- CoSc2Si2 (#12): DFT (r2SCAN) resistivity times mean free path along worst axis 43.8 ×10⁻¹⁶ Ω m², spin polarisation of current 12 %
- La4PNTe2 (#10): r²SCAN+rVV10 resistivity times mean free path along worst axis 71.2 ×10⁻¹⁶ Ω m²
- FeB2 (P63/mmc): DFT (r2SCAN) resistivity times mean free path along worst axis 31.6 ×10⁻¹⁶ Ω m²
- La4Ge2Sb (#122): DFT (r2SCAN) resistivity times mean free path along worst axis 53.5 ×10⁻¹⁶ Ω m², spin polarisation of current 33 %
- GaRu4Zr3 (#123): DFT (r2SCAN) resistivity times mean free path along worst axis 28.2 ×10⁻¹⁶ Ω m²
- BiTeO4 (#15): DFT (r2SCAN) resistivity times mean free path along worst axis 104 ×10⁻¹⁶ Ω m²
- Ag5YLa4 (#123): DFT (r2SCAN) resistivity times mean free path along worst axis 19.2 ×10⁻¹⁶ Ω m²
- ZnRu2NiSc4 (#166): DFT (r2SCAN) resistivity times mean free path along worst axis 12.7 ×10⁻¹⁶ Ω m²